Calculated properties

| crystal | space group | system | theory | fractional contribution of the wave-like channel to κph at T = 300 K from the BTE using a machine-learning potential (MLP) [%] | 4-phonon scattering normalised by total scattering for heat-transporting modes at 300 K (phonon Boltzmann equation, MLFF) [%] | MLIP-BTE mean free path Λ50 at 50% thermal conductivity accumulation at 300 K [nm] | κL along a at 300 K (MLIP, BTE) [W/(m·K)] | phononic thermal conductivity κph parallel to the crystallographic b axis at 300 K from the BTE with a machine learning potential (MLP) [W/(m·K)] | phonon thermal conductivity along the c axis at 300 K from the BTE with an ML potential [W/(m·K)] | experimental value |
|---|---|---|---|---|---|---|---|---|---|---|
| K₂AgAlAs₂ | Ibam | temperature: 300 | Boltzmann equation in PET-MAD, on a structure that the potential relaxed and DFT didn't | 15.00 | 10.0 | 14.9 | 0.83 | 0.69 | 1.56 | - |
| GaSiP | P3m1 | temperature: 300 | Boltzmann equation in PET-MAD, on a structure that the potential relaxed and DFT didn't | 0.00 | 8.0 | 399.1 | 52.59 | 52.59 | 43.61 | - |
| KScO₂ | R-3m | temperature: 300 | Boltzmann equation in PET-MAD, on a structure that the potential relaxed and DFT didn't | 2.45 | 10.9 | 15.5 | 10.29 | 10.29 | 7.14 | - |
| CrF2 | P21/c | temperature: 300 | Boltzmann equation in PET-OMat, on a structure that the potential relaxed and DFT didn't | 5.03 | 11.9 | 9.9 | 4.93 | 5.18 | 9.37 | - |
| CdIn2GeN4 | Pmn21 | temperature: 300 | Boltzmann equation in PET-MAD, on a structure that the potential relaxed and DFT didn't | 0.37 | 6.3 | 264.8 | 31.40 | 25.20 | 30.00 | - |
| CsVTeO₆ | Ima2 | temperature: 300 | Boltzmann equation in PET-MAD, on a structure that the potential relaxed and DFT didn't | 13.20 | 6.7 | 10.1 | 4.08 | 3.67 | 2.56 | - |
| Ru₂NbGa | Fm-3m | temperature: 300 | Boltzmann equation in PET-MAD, on a structure that the potential relaxed and DFT didn't | 0.56 | 15.1 | 32.8 | 26.92 | 26.92 | 26.92 | - |
| AgCd₂InS₄ | I-42m | temperature: 300 | Boltzmann equation in PET-MAD, on a structure that the potential relaxed and DFT didn't | 8.52 | 35.5 | 13.1 | 1.25 | 1.25 | 1.21 | - |
| Cu₂GaAlSe₄ | I-42m | temperature: 300 | Boltzmann equation in PET-MAD, on a structure that the potential relaxed and DFT didn't | 1.90 | 17.8 | 136.5 | 7.03 | 7.03 | 5.70 | - |
| LiAlSi7P2 | P21/m | temperature: 300 | Boltzmann equation in PET-MAD, on a structure that the potential relaxed and DFT didn't | 14.54 | 36.0 | 9.1 | 4.52 | 4.98 | 1.36 | - |
| InV₇O₁₈ | P1 | temperature: 300 | Boltzmann equation in PET-OMat, on a structure that the potential relaxed and DFT didn't | 53.92 | 28.5 | 2.8 | 0.91 | 0.86 | 0.62 | - |
| Cu2SiTe3 | Cmc21 | temperature: 300 | Boltzmann equation in PET-MAD, on a structure that the potential relaxed and DFT didn't | 1.48 | 16.1 | 118.8 | 5.58 | 5.92 | 6.79 | - |
| ZnSi₂Se | R3m | temperature: 300, grain: 20 | Boltzmann equation in PET-MAD, on a structure that the potential relaxed and DFT didn't | 1.77 | 11.8 | 83.0 | 21.13 | 21.13 | 9.95 | - |
| CuHgO₂ | C2/m | temperature: 300, grain: 50 | Boltzmann equation in PET-OMat, on a structure that the potential relaxed and DFT didn't | 1.20 | 13.1 | 25.1 | 3.21 | 17.47 | 9.69 | - |
| MgAl₂O₄ | Imma | temperature: 300, grain: 20 | Boltzmann equation in PET-MAD, on a structure that the potential relaxed and DFT didn't | 1.58 | 3.0 | 84.9 | 44.35 | 44.35 | 46.84 | MgAl2O4 (spinel, Fd-3m): thermal conductivity = 0.15 W/(cm K) (single crystal, 298 K), thermal conductivity = 14.6 W/(m K) (298 K) |
| Mg₂SiO₄ | Pnma | temperature: 300 | Boltzmann equation in PET-MAD, on a structure that the potential relaxed and DFT didn't | 5.00 | 3.7 | 26.4 | 5.32 | 11.52 | 13.44 | thermal conductivity = 3.3 W/(m K) (forsterite, ceramic), thermal conductivity = 4.8 W/(m K) (forsterite, 298 K, average of literature measurements, mostly 20-35 C) |
| SrMgPt₂O₆ | P-31m | temperature: 300 | Boltzmann equation in PET-MAD, on a structure that the potential relaxed and DFT didn't | 2.70 | 7.2 | 25.1 | 12.25 | 12.25 | 3.24 | - |
| ZnCr₂O₄ | Fd-3m | temperature: 300 | Boltzmann equation in PET-OMat, on a structure that the potential relaxed and DFT didn't | 1.69 | 5.1 | 160.8 | 36.62 | 36.62 | 36.62 | - |
| Cd₂SbAsP₂ | P4₁ | temperature: 300 | Boltzmann equation in PET-MAD, on a structure that the potential relaxed and DFT didn't | 3.13 | 10.4 | 121.8 | 2.77 | 2.77 | 2.61 | - |
| La₃InPo₆ | Cmc2₁ | temperature: 300 | Boltzmann equation in PET-MAD, on a structure that the potential relaxed and DFT didn't | 10.48 | 8.4 | 49.0 | 0.95 | 0.78 | 0.86 | - |
| NiSnGe₂O₇ | P1 | temperature: 300 | Boltzmann equation in PET-OMat, on a structure that the potential relaxed and DFT didn't | 7.00 | 10.0 | 28.4 | 3.75 | 4.62 | 4.52 | - |
| Cu2AuTaTe4 | P-42m | temperature: 300 | Boltzmann equation in PET-MAD, on a structure that the potential relaxed and DFT didn't | 1.55 | 14.2 | 147.0 | 2.60 | 2.60 | 2.64 | - |
| Sc2Al4WO12 | R-3 | temperature: 300 | Boltzmann equation in PET-MAD, on a structure that the potential relaxed and DFT didn't | 6.58 | 2.0 | 57.3 | 10.31 | 10.31 | 9.83 | - |
| SrThAs2 | Fd-3m | temperature: 300, grain: 50 | Boltzmann equation in PET-MAD, on a structure that the potential relaxed and DFT didn't | 3.11 | 6.4 | 36.9 | 3.59 | 3.59 | 3.59 | - |
| RbBaSnNbO₆ | F-43m | temperature: 300 | Boltzmann equation in PET-MAD, on a structure that the potential relaxed and DFT didn't | 4.00 | 4.0 | 29.1 | 9.73 | 9.73 | 9.73 | - |